Simulation summary

At the DD-r²SCAN level, a substitutional rhodium impurity at the hafnium site in m-hafnium oxide (net spin 0 μB at charge -3 and 1 μB at charge -4, in a metastable form at charge -3) (remark: a lower electronic state was found; one charge is never the lowest (negative U); the host also self-traps holes; such barriers missed their lab check, and real ones can be far lower) shows a Marcus capture barrier (hole capture at charge -4) of 2.24 eV.